1. CaF2 (Fm-3m), -1% biaxial strain in the (001) plane: PET-MAD-S 1.6 (machine-learned potential) elastic strain energy 1.467 meV/atom, half-trace of the in-plane stress tensor (compression negative) -1.761 GPa
2. ScInAlN3 (P3m1): DFT (LDA) (remark: doubtful) hole effective mass m_h* harmonically averaged over directions 0.707 m_e